SrP₃ [No. 12]
functional: r²SCAN
interband contribution to ε2 at 3 eV: 9.2
interband contribution to ε2 at 5 eV: 12

Mg₄PdGa [No. 97]
functional: r²SCAN
interband contribution to ε2 at 3 eV: 7.4
interband contribution to ε2 at 5 eV: 2.8

BaPtPuS₃ [No. 63]
functional: HSE
calculated Eg: 0.50 eV

Pd₅In₂Al [No. 55]
functional: r²SCAN
electric field gradient Vzz at In: 3.20 ×10²¹ V/m²
In quadrupolar asymmetry parameter ηQ: 0.58
In quadrupolar coupling constant CQ (absolute value): 59.8 MHz
In NQR frequency ν_NQR (highest line): 9.68 MHz
electric field gradient Vzz at Al: 2.05 ×10²¹ V/m²
Al quadrupolar asymmetry parameter ηQ: 0.37

TiCoZn2 [Pmmn]
functional: r²SCAN
N_3d(EF) of Ti in states/(eV·Ti atom): 0.73
N_3d(EF) of Co in states/(eV·Co atom): 0.52
N_3d(EF) of Zn in states/(eV·Zn atom): 0.011

silver titanyl phosphate [No. 15]
functional: r²SCAN shifted to the HSE06 gap
RI (589 nm, ⊥ bc plane): 2.01
n (E ∥ b, λ = 589 nm): 2.09
refractive index n in the crystallographic c direction at λ = 589 nm: 2.35

C₁₂H₁₀Na₂O₆P₂ [No. 15]
functional: r²SCAN with spin–orbit coupling
magnitude of the valence-band spin splitting: 0.00 meV
k-linear spin-splitting coefficient of the valence band: 0.00 eV Å
conduction band spin-splitting energy: 0.00 meV
linear spin-splitting coefficient of the conduction band: 0.00 eV Å

Ni₃IrGa [No. 14], Ir-193 Mossbauer data
functional: r²SCAN
Ir Mössbauer isomer shift with respect to iridium metal: 0.57 mm/s